DFT results

PBEsol predicts that a two-dimensional (2D) nanosheet of vanadium(IV) sulfide has a work function of 5.47 eV.
PBE predicts that a two-dimensional (2D) nanosheet of ordered Hf0.75Zr0.25SeTe has a work function of 4.78 eV.
PBE+D3(BJ) predicts that a two-dimensional (2D) nanosheet of indium zinc sulfide (remark: doubtful) has a work function of 6.48 eV.
LDA predicts that a sheet of Ta3S5Te (+2% biaxial strain in its plane) (remark: doubtful) has a work function of 5.44 eV.
LDA predicts that a two-dimensional (2D) nanosheet of chromium diselenide (uniaxially strained in-plane by +2%, normal to a shortest lattice vector) has a work function of 5.70 eV.
PBE gives a sheet of GeSSe (+2.4% uniaxial strain in its plane, at right angles to a shortest lattice vector) (remark: doubtful) a work function of 5.58 eV.
PBE+SOC predicts that a two-dimensional (2D) nanosheet of tantalum(IV) selenide has a work function of 5.37 eV.
LDA predicts that a two-dimensional (2D) nanosheet of WTiTe4 (remark: doubtful) has a work function of 5.04 eV.